First-principles data

At the DFT (r2SCAN) level, HfPt₄Cu₃ [I4/mmm] shows a bulk elastic modulus of 210 GPa.

According to DFT (r2SCAN), Sr₂Ir₂Ga₃ [C2/m] has a bulk elastic modulus of 83 GPa.

At the DFT (r2SCAN) level, Ca₃Ni₄Ge₂ [C2/m] shows a bulk elastic modulus of 77 GPa.

At the DFT (r2SCAN) level, CmPt₂ [Fd3̄m] shows a bulk elastic modulus of 172 GPa.

At the r2SCAN+U level, LiFeSe4O10 [Pnc2] shows a bulk elastic modulus of 57 GPa.

According to DFT (r2SCAN), Ta₄NiPt [P4/mcc] has a bulk elastic modulus of 240 GPa.

According to DFT (r2SCAN), Sc4FeCu [P4/mmm] has a bulk elastic modulus of 68 GPa.

At the DFT (r2SCAN) level, LaCu₄Ge₂ [Cmmm] shows a bulk elastic modulus of 107 GPa.

At the DFT (r2SCAN) level, Sr₂ZnRhO₆ [I4/m] shows a bulk elastic modulus of 146 GPa.

At the DFT (r2SCAN) level, Ta4Mn3Ru [Pmmm] shows a bulk elastic modulus of 260 GPa.

According to DFT (r2SCAN), AgAuZn₂ [Fm3̄m] has a bulk elastic modulus of 124 GPa.

According to DFT (r2SCAN), ZrCu₄Al [F4̄3m] has a bulk elastic modulus of 149 GPa.